Computed values

formula & symmetry & functional & average volume per atom [Å³ per atom] \\
\hline
PdPt3Se8 & R-3 & PBEsol & 19.2 \\